Computed values

Formula & Symmetry & System & Theory & Surface energy per unit area [J m-2] \\
\hline
MnNi2 & I4/mmm & (110) surface, 3.7 Å film & MEAM (force field) & 1.8 \\
(110)-oriented eta-AuSn4 surface & Ccce, #68 & 11.5 Å slab & r2SCAN & 0.4 \\